Calculated properties

Crystal & Space group & System & Theory & Remark & Result & experimental value \\
\hline
magnesium zinc arsenide (Mg$_{2}$ZnAs$_{2}$) & I4/mmm, tetragonal & - & r2SCAN+D3(BJ) & - & electronic density of states near the Fermi level (within about 0.2 eV) 0.074 states/eV per atom & - \\
Ca3Cd & Fm-3m & - & DFT (LDA) & - & electronic density of states near the Fermi level (within about 0.2 eV) 0.729 states/eV per atom; ⟨v$_{F}$⟩ 2.785 10⁵ m/s & - \\
Ni & Fm-3m & - & DFT (PBEsol) & - & electronic density of states near the Fermi level (within about 0.2 eV) 1.634 states/eV per atom; ⟨v$_{F}$⟩ 2.912 10⁵ m/s; degree of spin polarisation around E$_{F}$ -79.17 %; Hill-averaged shear modulus G$_{H}$ 110.5 GPa; E$_{VRH}$ 285.8 GPa; elastic constant C$_{11}$ 322.6 GPa & shear modulus 76 GPa (typical value), Young's modulus 200 GPa (fcc, 298 K), C11 244 GPa (fcc, single crystal) \\
SiIn & I-4m2 & at 2 GPa & revTPSS & - & electronic density of states near the Fermi level (within about 0.2 eV) 0.453 states/eV per atom; ⟨v$_{F}$⟩ 10.65 10⁵ m/s & - \\
B1 tantalum carbide & - & - & DFT (PBE) & - & electronic density of states near the Fermi level (within about 0.2 eV) 0.318 states/eV per atom; ⟨v$_{F}$⟩ 9.527 10⁵ m/s & - \\
Mg$_{2}$SnPBr$_{3}$ & P4/mmm, tetragonal & - & DFT (PBEsol) & - & electronic density of states near the Fermi level (within about 0.2 eV) 0.144 states/eV per atom & - \\
CoPdSbAs & Pmm2 & -1.2% biaxial strain in the (001) plane & LAK & - & electronic density of states near the Fermi level (within about 0.2 eV) 0.517 states/eV per atom & - \\
CaCu5-type SrCu5 & P6/mmm & +3% biaxial strain in the (0001) plane & DFT (PBE) & - & electronic density of states near the Fermi level (within about 0.2 eV) 0.427 states/eV per atom; energy relative to the unstrained structure 9.930 meV atom⁻¹; average of the two in-plane principal stresses (tension taken as positive) 3.086 GPa & - \\
tantalum zirconium nitride (TaZrN$_{2}$) & P3m1, trigonal & under 6 GPa & DFT (LDA) & - & electronic density of states near the Fermi level (within about 0.2 eV) 0.721 states/eV per atom; ⟨v$_{F}$⟩ 2.898 10⁵ m/s & - \\
In2PSb & C222 & - & DFT (PBEsol) & - & electronic density of states near the Fermi level (within about 0.2 eV) 0.419 states/eV per atom; ⟨v$_{F}$⟩ 9.123 10⁵ m/s & - \\
Mn2OSe & R-3m & - & DFT (PBEsol) & doubtful & electronic density of states near the Fermi level (within about 0.2 eV) 0.033 states/eV per atom & - \\
zirconium titanium silicide (ZrTiSi$_{4}$) & F222, orthorhombic & [010], [100] shear strain component = +3.38% & vdW-DF2 & - & electronic density of states near the Fermi level (within about 0.2 eV) 0.398 states/eV per atom; energy relative to the unstrained structure 4.502 meV atom⁻¹; shear stress σ$_{s}$ 2.549 GPa & - \\